DFT results

When Au₃Na₂CsSb₂ in R3̄m is calculated with r2SCAN+rVV10 shifted to the HSE06 gap, the computed onset above band gap is 0.03 eV, the onset of direct absorption at 10 per μm is 1.29 eV, the direct absorption at 589 nm is 48 per μm and the efficiency of an ideal solar cell 0.5 μm thick by direct absorption is 17.8 %. We ran r2SCAN+rVV10 on SrGe₃Se₄ in Pm and found that its gap slope with pressure is -30.9 meV/GPa, its computed gap slope with log volume is 1.16 eV, its computed least direct gap slope with log volume is 1.16 eV and its hydrostatic bulk modulus is 37.6 GPa. When IrNi₂Mo in I4̄m2 is calculated with r2SCAN, the colour CIELAB (L*) is 83, the colour CIELAB (a*) is 0.00, the colour CIELAB (b*) is -3 and the colour CIELAB (C*) is 3. When Cu₃KSe₂ in C2/m is calculated with r2SCAN, the bulk modulus is 43 GPa. When RbAtF₂ in R3̄m is calculated with r2SCAN, the mean electron mass is 0.86 m_e. When Y₆C₃S₂ in C2/m is calculated with r2SCAN, the nearest neighbours (Y–C) is 2.46 Å and the nearest neighbours (Y–S) is 2.80 Å. When KSbTeSe in P3m1 is calculated with r2SCAN+rVV10, the mean electron mass is 0.18 m_e. When IrNi₁₄Mn in Amm2 is calculated with r2SCAN, the field gradient Vzz (Mn) is -1.78 ×10²¹ V/m², the field gradient's asymmetry (Mn) is 0.57, the quadrupole coupling size (Mn) is 14.2 MHz and the highest NQR line (Mn) is 4.03 MHz.